Computed values

DFT-r2SCAN predicts that LaYRu4 (space group R3m) has a nearest neighbours (Ru–Ru) of 2.61 Å, a nearest neighbours (La–Ru) of 3.14 Å and a nearest neighbours (Y–Ru) of 3.14 Å.
DFT-r2SCAN predicts that Zr2TaRu3 (space group Cmmm) has a nearest neighbours (Ta–Ru) of 2.72 Å and a nearest neighbours (Zr–Ru) of 2.77 Å.
r2SCAN+U+rVV10 predicts that Ag2NiBr6 (space group P21/c) has a nearest neighbours (Ni–Br) of 2.49 Å and a nearest neighbours (Ag–Br) of 2.58 Å.
r2SCAN+U predicts that Li2MnV(PO4)2F2 (space group P-1) has a nearest neighbours (P–O) of 1.53 Å, a nearest neighbours (Li–F) of 1.87 Å, a nearest neighbours (Mn–O) of 1.92 Å and a nearest neighbours (V–F) of 1.92 Å.